Simulation summary

Within r²SCAN, an O substitutional on P in cubic indium phosphide (F$\bar{4}$3m) (defect charge +1, local symmetry Td) is found to have an average O–In bond length (4 bonds of the defect O, 64-site supercell, single k-point) of 2.368 Å and a total spin magnetic moment of 0 μB.

A Fe–N defect pair ($\mathrm{Fe_{Ga}}$–$\mathrm{N_{i}}$) in wurtzite gallium nitride (Q = +2, S = 2, ~C1) was studied in PBEsol on HSE06 geometries (remark: may be spin-contaminated), where its N↑ − N↓ summed over all Fe atoms equals 3.25 electrons, its N↑ − N↓ summed over all Ga atoms equals 0.12 electrons and its N↑ − N↓ summed over all N atoms equals 0.63 electrons.

Within r2SCAN+rVV10, polar orthorhombic (Pca21) HfO2 with Ba on 6.25% of the cation sites and compensating vacancies on 3.12% of the O sites ((111) film at +2% biaxial strain, one quasi-random Hf30Ba2O62 cell, single domain, axis 1 the long one and 3 along the polarization as counted from fluorite) is found to have a frozen-ion elastic constant C33 of 430 GPa.

A Mn substitutional on B in cubic boron arsenide (overall spin moment 4 μB when the defect charge is 0, 5 μB when it is -1) was studied in r²SCAN (remark: such barriers missed their lab check, and real ones can be far lower), where its classical electron trapping barrier from configuration-coordinate potential energy curves, defect charge 0 before capture equals 2.01 eV, its nonradiative electron capture barrier in the Marcus approximation, charge state 0 before capture equals 2.34 eV and its hole capture barrier from Marcus theory (initial charge state -1) equals 0.54 eV.

Within PBEsol on r2SCAN geometries, vacancy-mediated migration of Bi in cubic purple plague (Fm$\bar{3}$m) (replacing aluminum, with an aluminum-site vacancy as its partner) (remark: not checked against measurements; an upper bound; activation energies built on it missed their lab check) is found to have a barrier to long-range 3D migration of 1.00 eV and an energy of the highest solute–vacancy exchange transition state above the lowest-energy solute–vacancy pair of 0.76 eV.

Within HSE06 on r2SCAN+rVV10 geometries, a 6-layer stack of WS2 in AbA BcB AbA CaC BcB CaC stacking (sites lettered from the bottom, anions in capitals) (remark: not checked against measurements) is found to have a layer-resolved VBM weight (layer 6, numbered bottom to top) of 1 %, a CBM at K vs. vacuum (top surface) of -3.850 eV, a share of the CBM partial charge density in layer 1 from the bottom of 0.00 %, a share of the CBM partial charge density in layer 2 from the bottom of 0.00 %, a share of the CBM partial charge density in layer 3 from the bottom of 0.00 % and a share of the CBM partial charge density in layer 4 from the bottom of 0.00 %.

Within PBEsol on r2SCAN geometries, amorphous Ir$_{45}$Ta$_{55}$ with one Ir atom replaced by Si (averaged over sites) (remark: not checked against measurements; a learned potential made the glass; only 1 site gave a value; sites were chosen for an easy hop of the host's atom) is found to have a binding energy with an adjacent iridium vacancy, positive when binding is favorable of 0.10 eV and a barrier to jump into a neighbouring Ir vacancy of 1.20 eV.

Within RPBE, Si diffusion along the coincidence interface of Cu(111) with Ru(0001) (matched at 13:12 surface cells, rotated by 16.1°, Ru strained by -2.7% and -2.7%) (remark: the same calculation in r2SCAN missed its lab check; an idealized interface) is found to have a diffusion barrier of the Si_CuV_Cu pair along [$\bar{1}$01] of 0.63 eV, a diffusion barrier of the Si_CuV_Cu pair along [1$\bar{2}$1] of 0.63 eV, a silicon interstitial or interstitialcy migration barrier in the [$\bar{1}$01] direction of 0.81 eV and a silicon interstitial or interstitialcy migration barrier in the [1$\bar{2}$1] direction of 0.81 eV.

Within PBEsol ΔSCF on r2SCAN+rVV10 geometries, a C atom (in C6H14N; bonded to 3 H and C; one of 4 alike) of the adsorbed product of the step SiH3* → SiH2* + H* (earlier: SiH3(NiPr2) dissociates at its bond to NiPr2) on bare TiN (100) substrate (coverage 0.86 × 10¹⁴ cm⁻²) (remark: not checked against measurements; the product may have lower forms; the hole is probably overscreened in this small cell) is found to have a C 1s binding energy shift with respect to C bound to 3 H and another C in gaseous SiH$_3$(NiPr$_2$) (adsorbate-free surface's work function added) of -2.05 eV.

Within LC-ωPBE-D3(BJ)/SMD//B3LYP-D4, the aqueous cleavage of the Si-N bond of Si(NH2)3-N(SiH3)2 (a cluster model of silicon nitride) by H3PO4 with H3O⁺ (3 further explicit waters, etchant at 1 mol/L, its parts already together, associative path) (remark: this method missed its lab check) is found to have a Gibbs free energy of the reactant complex relative to the separated reactants at 25 °C of -33.0 kJ/mol, a relative Gibbs energy of TS1 (Si-O formation, 25 °C, separated reactants taken as zero) of -17.3 kJ/mol, a Gibbs free energy of the second intermediate (adduct) relative to the separated reactants at 25 °C of -82.2 kJ/mol and a Gibbs free energy of TS3 (Si-O bond formation) relative to the separated reactants at 25 °C of -75.5 kJ/mol.

Within r²SCAN, a Tc substitutional on Zr in m-zirconia (overall spin moment 2 μB when the defect charge is +1, 3 μB when it is 0) (remark: such values missed their lab check) is found to have a reorganisation energy λ for q = +1, starting at the q = 0 equilibrium geometry of 1.16 eV, a Huang–Rhys factor S for relaxation in charge state +1 from the geometry of charge state 0 of 28, an effective phonon energy at charge +1, +1/0 configuration coordinate of 36 meV, a reorganisation energy λ for q = 0, starting at the q = +1 equilibrium geometry of 1.39 eV, a Huang–Rhys factor S for relaxation in charge state 0 from the geometry of charge state +1 of 44 and an effective phonon energy at charge 0, +1/0 configuration coordinate of 27 meV.

Within HSE06, a S–vacancy defect pair ($\mathrm{S_{O}}$–$\mathrm{V_{Ga}}$) in monoclinic gallium oxide (on a 4-coordinated Ga (⟨Ga–O⟩ = 1.84 Å) and a 4-coordinated O (⟨O–Ga⟩ = 2.01 Å), M = 1 μB (q = +2) and 0 μB (q = +1), metastable structure at q = +2, +1) (remark: it has rearranged away from the named sites; one charge is never the lowest (negative U); the same atoms are lower as another defect; such values missed their lab check) is found to have a photoluminescence linewidth at 0 K for recombination of a conduction-band electron with the defect in charge state +2 of 0.58 eV.

Within r2SCAN+rVV10, rocksalt Al$_{0.67}$Sc$_{0.33}$N co-doped with 2.08% Zn on the cation sublattice and 2.08% O on the anion sublattice (stress-free, Al$_{31}$Sc$_{16}$ZnN$_{47}$O SQS supercell, one configuration) is found to have a CN_eff(N) of 5.8, a mean bond length around N of 2.095 Å, a CN_eff(O) of 4.3 and a mean bond length around O of 2.042 Å.

a 6-atom Co cluster on bare monoclinic WO3(001) (lowest flat-lying form) was studied in r2SCAN+rVV10 (remark: may include a change of the surface itself; an atom lies within the surface; the flat form isn't level), where its r$_{min}$(Co-Co) within the cluster equals 2.24 Å, its closest contact with a surface O atom equals 1.83 Å, its overall charge state of the cluster from Bader charge analysis equals 3.21 e, its Σm_Hirshfeld over the cluster atoms (spin only) equals 11.9 μB and its adhesion energy relative to the free cluster frozen in its supported geometry (positive = bound) equals 9.36 eV.

polar orthorhombic (Pca21) ZrO$_2$ with Sr on 3.12% of the cation sites and Nb on 6.25% of the cation sites (stress-free, single Zr$_{29}$Nb$_2$SrO$_{64}$ special quasirandom structure, collective polarization reversal through the Pbcm intermediate with oxygen crossing the cation planes) was studied in r²SCAN (remark: the same calculation in r2SCAN+rVV10 missed its lab check; real films switch at far lower fields), where its E$_c$,int from the path's maximum slope, forward direction equals 14.6 MV/cm and its ideal coercive field from the steepest point of the switching energy profile, backward equals 15.3 MV/cm.

Within HSE06 ΔSCF on r2SCAN geometries, an O atom (neighbours In at 2.09 Å (which has 5 O), In at 2.11 Å (6 O), In at 2.28 Å (6 O), In at 2.46 Å (6 O)) in amorphous In-Ga-O with In:Ga = 2:1 (undefected host, quenched structure no. 6) (remark: not checked against measurements; a learned potential made the glass) is found to have an O 1s core-level shift (CLS) from the mean O binding energy in the pristine film of -0.53 eV.

Within ωB97M-V/SMD//B3LYP-D4, the aqueous cleavage of the Si-O bond of SiF3-OSi(OH)3 (a cluster model of SiO2) by F⁻ (1 further explicit water, etchant at 1 mol/L, associative path) (remark: this method missed its lab check; the change with temperature is unreliable; with so few waters the barrier may be far off) is found to have a ΔG‡(80 °C, largest rise from reactants or any earlier minimum) of 72.0 kJ/mol and a log10 of the Eyring rate constant per bond (s⁻¹) at 80 °C and 1 M etchant of 2.2.

The band of the symmetric Ge-B stretch of BH2 bonded to two Ge (one mode per cell) at the reacting site after the step B2H6(g) → BH3* + BH3(g) (at two bonded surface atoms (bare Ge and bare Ge)) on otherwise H-covered Si(110) (1.3 nm² cell) was studied in GGA-PBEsol (remark: the product may have lower forms), where its average length of the stretching bonds equals 2.181 Å.

Within r²SCAN, a Ga atom (bonded to 4 O; 2.17 Å from the defect) at an O vacancy (charge +2; the missing O was bonded to 1 Ga and 3 Zn; nearest metals Zn at 2.0 Å, Zn at 2.0 Å, Ga at 2.2 Å, Zn at 2.8 Å and Ga at 3.0 Å) in amorphous mixed oxide of indium, gallium and zinc in the atomic proportions 1:3:6 (remark: such values missed their lab check; a learned potential made the glass; includes a lasting rearrangement of the glass) is found to have a gallium-71 quadrupolar coupling C_Q of -28.4 MHz and an asymmetry η$_Q$ of the quadrupole coupling tensor of 0.47.

Within GGA-PBEsol, diffusion of silver along a Σ7 (321)[$\bar{1}$11] symmetrical tilt grain boundary in face-centered cubic rhodium (remark: the same calculation in r2SCAN missed its lab check) is found to have a diffusion barrier of the Ag_RhV_Rh pair along [$\bar{1}$11] of 1.25 eV and a diffusion barrier of the Ag_RhV_Rh pair along [1$\bar{4}$5] of 1.56 eV.

Within rev-vdW-DF2, the reaction Ni(tmeda)Cl2* → NiCl2* + tmeda* on Al-terminated NiAl(100) (tmeda: tetramethylethylenediamine) (remark: this method puts whole depositions too far uphill) is found to have an energy of reaction with all species adsorbed separately of 0.00 eV.

a near-interface V_As in a pseudomorphic In$_{0.5}$Ga$_{0.5}$P/GaAs(001) heterostructure (2.1 Å from interface 1 on the GaAs side, site with 4 Ga neighbors) was studied in HISS (remark: one site in one model; shallow levels aren't counted; the defect moves or rebonds away from this site), where its equilibrium charge state with E$_F$ = E$_{VBM}$ of GaAs equals 3 e and its favored charge state under n-type-limit conditions, E$_F$ = E$_C$ of GaAs equals -3 e.

Within PBE0-D3(BJ) on r2SCAN+rVV10 geometries, the reaction Y-O + H2 → Y-H + H-O of one molecule with one Y-O bond in Y$_2$O$_3$ glass (at the bond with the lowest-energy activated complex found) (remark: barely checked against measurements; a learned potential made the glass; probably about 0.2 eV too low, to judge by coupled cluster on molecules; the search is unsure in glasses with a metal; the molecule may have easier ways to react; includes the molecule's move from another atom, where it may react more easily) is found to have a reaction barrier measured from the molecule's most stable state beside the bond of 0.08 eV.

Hf diffusion via vacancies in cubic hafnium carbide (Fm$\bar{3}$m) (host-atom diffusion) was studied in PBEsol on r2SCAN geometries (remark: not checked against measurements; a lower path may be missing; activation energies built on it missed their lab check), where its barrier to long-range 3D migration equals 4.83 eV.

Within r²SCAN, F-43m GaSb containing 2.7×10²⁰ cm⁻³ of Zn_Ga defects (1.56% of Ga sites) (neutral dopants in a periodic supercell, lattice constants fixed at the undoped r2SCAN+rVV10 values, without SOC) (remark: not checked against measurements) is found to have a penetration of the Fermi level into the valence band of the impurity-free host with as many holes in a uniform negative background of 0.163 eV.

Within LAK on r2SCAN geometries, an In atom (bonded to 5 O; to 6 O without the defect; 2.46 Å from the defect) at an O vacancy holding one H (charge +1; as H on metal; the missing O was bonded to 4 In; nearest metals In at 2.0 Å, In at 2.3 Å, In at 2.5 Å, In at 2.9 Å and Zn at 3.4 Å) in amorphous In-Zn-O with In:Zn = 5:1 (remark: such values missed their lab check, which had only other elements; a learned potential made the glass) is found to have a C_Q (e²qQ/h) of ¹¹⁵In of -252 MHz.

Within HSE06 ΔSCF on r2SCAN+rVV10 geometries, a C atom (in C4H13N2Si; bonded to 3 H and N; 4.1 Å above the adsorbate-free surface's top heavy atom; one of 3 alike) of the adsorbed product of the step O-H* + SiH(NMe2)3 → O-SiH(NMe2)2* + HNMe2 on hydroxylated anatase TiO$_2$(001) surface (4.7 terminal OH/nm²) (coverage 0.78 × 10¹⁴ cm⁻²) (remark: not checked against measurements; the real surface's full reconstruction is left out; the product may have lower forms) is found to have a C 1s BE shift relative to C coordinated to 3 H and one N in tris(dimethylamino)silane (TDMAS) vapor of 0.32 eV.

Within HSE06, a Ga–vacancy defect pair ($\mathrm{Ga_{In}}$–$\mathrm{V_{In}}$) in c-indium oxide (first In site 6-coordinate by O, mean 2.19 Å, second In site 6-coordinate by O, mean 2.19 Å, spin-only moments 3 μB (charge +2) and 2 μB (charge +1)) (remark: the same atoms are lower as another defect; such values missed their lab check) is found to have a reorganisation energy λ for q = +2, starting at the q = +1 equilibrium geometry of 0.88 eV, a Huang–Rhys factor S for relaxation in charge state +2 from the geometry of charge state +1 of 28, an effective phonon energy at charge +2, +2/+1 configuration coordinate of 27 meV, a reorganisation energy λ for q = +1, starting at the q = +2 equilibrium geometry of 1.08 eV, a Huang–Rhys factor S for relaxation in charge state +1 from the geometry of charge state +2 of 31 and an effective phonon energy at charge +1, +2/+1 configuration coordinate of 31 meV.

Within HSE06, a Ge–Hf defect pair ($\mathrm{Ge_{Si}}$–$\mathrm{Hf_{Si}}$) in beta-silicon nitride (P6$_3$/m) (spin-polarized, total moment 1 μB at charge state -1 and 0 μB at charge state -2, not the lowest-energy structure but a metastable one at charge state -2) (remark: one charge is never the lowest (negative U); such barriers missed their lab check, and real ones can be far lower) is found to have a classical electron trapping barrier from configuration-coordinate potential energy curves, defect charge -1 before capture of 0.07 eV, a nonradiative electron capture barrier in the Marcus approximation, charge state -1 before capture of 0.09 eV and a hole capture barrier from Marcus theory (initial charge state -2) of 2.40 eV.

Within RPBE//rev-vdW-DF2, CH$_3$N(CH)CH$_3$ adsorbed on Al/Cu-terminated θ-CuAl$_2$ (101) slab (remark: the same calculation in rev-vdW-DF2 missed its lab check) is found to have a formation energy (gas-phase references: CH$_4$, NH$_3$, H$_2$) of 4.43 eV.

The etch step *Ni + *I → NiI(g) (the Ni is an adatom, and takes I from the terrace) on Ni(111) whose terrace holds 1.2 I atoms per nm² (0.83 nm² surface cell) was studied in r2SCAN+rVV10 (remark: the open-shell product is less sure), where its zero-point correction to the reaction energy to the separated products equals -0.03 eV.

Within r2SCAN+rVV10, the band of the O-H stretch of OH bonded to Si (one mode per cell) at the reacting site after the step O-HfCl3* + iPrOH → O-HfCl2(OiPr)* + HCl (earlier: HfCl4 binds at O-H and loses Cl as HCl) on hydroxylated α-cristobalite SiO$_2$(101) (single silanols, 4.9 OH/nm²) (cell area 1.6 nm²) (remark: not checked against measurements; the product may have lower forms) is found to have an absolute IR intensity A per cell (E-field perpendicular to the surface) of 3.5 km/mol.